amorphous SiO2 on InSb by r2SCAN with hybrid band edges (remark: a learned potential made the glass; this method failed its lab check) → electron barrier 4.826 eV, hole barrier 4.987 eV